compound & space group & system & method & calculated lowest direct band-gap energy E$_{dir}$ [eV] \\
\hline
ordered AlP$_{0.25}$As$_{0.5}$Sb$_{0.25}$ & Pmm2 & - & DFT-r2SCAN & 1.079 \\
O3-type NaCoO$_{2}$ & - & at a pressure of 10 GPa & DFT-PBE & 1.065 \\